Computed values

When the Sb_Ge defect (5-fold site) in Ge3 La1 Ni1 (I4mm) (1 in 15) is calculated with HSE, the substitution energy E_sub is 0.58 eV. When the Al_Ga defect in Ga4 La1 Y3 (P4/mmm) (1 in 16) is calculated with r²SCAN, the substitution energy E_sub is 0.47 eV. We ran LDA on Br substituting for S (site 1 of 4) in HfZrNb2S8 (C2/m) (1 in 16) (remark: doubtful: it includes the strain energy of another functional's geometry) and found that its substitution energy E_sub is -0.39 eV. We ran r2SCAN+rVV10 on the Al_Ge defect in stannite Cu2CdGeSe4 (I-42m) (1 in 4) (remark: doubtful: it includes the strain energy of another functional's geometry) and found that its substitution energy E_sub is -1.57 eV. We ran BEEF-vdW on Fe substituting for V (site 3 of 5) in V11Ru (C2/m) (1 in 22) (remark: doubtful: it includes the strain energy of another functional's geometry) and found that its substitution energy E_sub is -0.48 eV. We ran r2SCAN+D3(BJ) on the Nb_Zr defect in Cl2 I4 Rb2 Zr1 (C2/m) (1 in 4) (remark: doubtful: it includes the strain energy of another functional's geometry) and found that its substitution energy E_sub is 2.82 eV. When the C_O defect (1-fold site) in tetragonal perovskite PbTiO3 (1 in 18) is calculated with LDA (remark: doubtful: it includes the strain energy of another functional's geometry), the substitution energy E_sub is 8.76 eV. We ran r2SCAN+SOC on the In_Al defect in Al1 Ca2 Rh3 (R-3m) (1 in 4) (remark: doubtful: it includes the strain energy of another functional's geometry) and found that its substitution energy E_sub is 0.73 eV. We ran rev-vdW-DF2 on the Ni_Bi defect (next to 3 S) in sulphotsumoite (Bi3Te2S) (1 in 18) (remark: doubtful: it includes the strain energy of another functional's geometry) and found that its substitution energy E_sub is 1.67 eV. When the Al_Ga defect in Ga1 O1 Y3 (Cmcm) (1 in 6) is calculated with r2SCAN-L (remark: doubtful: it includes the strain energy of another functional's geometry), the substitution energy E_sub is 0.53 eV. We ran r2SCAN+D3(BJ)+SOC on the Zn_Au defect in Au2 Y1 (I4/mmm) (1 in 18) (remark: doubtful: it includes the strain energy of another functional's geometry) and found that its substitution energy E_sub is 0.90 eV. We ran SevenNet-l3i5 (machine-learned potential) on a substitutional vanadium impurity at the Sc site in N2 Sc1 Ta1 (P63/mmc) (1 in 8) and found that its substitution energy E_sub is 2.85 eV. We ran HSE on the Cd_In defect in In2 P2 Ra1 (P63/mmc) (1 in 12) (remark: doubtful: it includes the strain energy of another functional's geometry) and found that its substitution energy E_sub is 0.89 eV. When Ta substituting for Nb in NbRh2Pt (P4/mmm) (1 in 8) is calculated with GGA-PBEsol, the substitution energy E_sub is -0.29 eV. We ran HSE on the Br_O defect (next to 2 Cu) in Ba2 Cu1 O3 (Immm) (1 in 15) (remark: doubtful: the cells may differ in a second way, such as a distortion that only some of them made, so their differences needn't come from the stated change) and found that its substitution energy E_sub is 1.08 eV. We ran HSE on the Sn_In defect (next to 2 As and 2 P) in As5 Ga3 In3 P1 (Pm) (1 in 6) (remark: doubtful) and found that its substitution energy E_sub is 1.44 eV.